(2×1)-reconstructed Si0.5Ge0.5(100) surface with each dimer atom capped by a single H, band of the N-C stretch of CH3 bonded to N (mixed with the C-C stretch of CH3 bonded to C; 3 modes per cell) at the reacting site after the step Si-H* + Hf(NEtMe)4 → Si-Hf(NEtMe)3* + HNEtMe, 1.2 nm² cell / rev-vdW-DF2 (remark: not checked against measurements; one random arrangement of the alloy; the product may have lower forms) / IR intensity per cell from the dynamic dipole normal to the surface 9.0 km/mol
bare Ir(111), band of the C-C stretch of CH bonded to two C and Ru (the higher in wavenumber of 2 such; 2 modes per cell) at the reacting site after the step RuCp2 → Ru(C5H5)* + C5H5*, 1.0 nm² cell / DFT-PBEsol (remark: not checked against measurements; the product may have lower forms) / IR intensity per cell from the dynamic dipole normal to the surface 0.3 km/mol
α-cristobalite SiO2(101) surface with 4.9 single silanol groups per nm², band of the skeletal bend at O bonded to C and Ru (mixed with the skeletal bend at Ru bonded to four O; one mode per cell) at the reacting site after the step O-Ru(C5H5)* + HCOOH → O-Ru(O2CH)* + CpH (earlier: RuCp2 binds at O-H and loses Cp as CpH), 1.6 nm² cell / r²SCAN+rVV10 (remark: not checked against measurements; the product may have lower forms) / IR intensity per cell from the dynamic dipole normal to the surface 18 km/mol
clean Si(001)-2×1, band of the Si-H stretch of SiH2 bonded to Cl and Ge (2 modes per cell) at the reacting site after the step SiH3Cl(g) → SiH2Cl* + H* (at the two atoms of one dimer (bare Si and bare Ge)), 2.4 nm² cell / rev-vdW-DF2 (remark: not checked against measurements; the product may have lower forms) / IR intensity per cell from the dynamic dipole normal to the surface 28 km/mol
bare La2O3(0001) in its hexagonal phase, band of the rock of CH3 bonded to Si (the higher in wavenumber of 2 such; 2 modes per cell) at the reacting site after the step SiMe3(NMe2) → SiMe3* + NMe2*, 1.2 nm² cell / r²SCAN+rVV10 (remark: not checked against measurements; the product may have lower forms) / IR intensity per cell from the dynamic dipole normal to the surface 0.5 km/mol
amorphous InGaZnO4 slab bearing 6.9 OH per square nanometer of surface, band of the rock of CH3 bonded to C (mixed with the rock of CH2 bonded to C and N; the higher in wavenumber of 2 such; one mode per cell) at the reacting site before the step O-SiH2(NEt2)* + H2O → O-SiH2(OH)* + HNEt2 (earlier: SiH2(NEt2)2 binds at O-H and loses NEt2 as HNEt2), 1.2 nm² cell / DFT-PBEsol (remark: not checked against measurements; one small patch, and a learned potential made the glass; rough, from few k-points) / per-cell infrared absorption intensity summed over x and y in the surface plane 5.1 km/mol
β-Si3N4(0001) with NH2 and NH coverages of 6.0 and 6.0 nm⁻², band of the bend of NH bonded to two Si (one mode per cell) at the reacting site after the step N-H* + SiPh(OMe)3 → N-SiPh(OMe)2* + MeOH, 1.5 nm² cell / DFT-PBEsol (remark: not checked against measurements; the product may have lower forms) / IR intensity per cell from the dynamic dipole normal to the surface 94 km/mol
adsorbate-free Rh(111), band of the up-and-down vibration of H bonded to three Rh (one mode per cell) at the reacting site after the step N2H4 → NHNH2* + H* (N2H4 dissociates at a bond to H), 1.0 nm² cell / rev-vdW-DF2 (remark: not checked against measurements; the product may have lower forms) / IR intensity per cell from the dynamic dipole normal to the surface 0.1 km/mol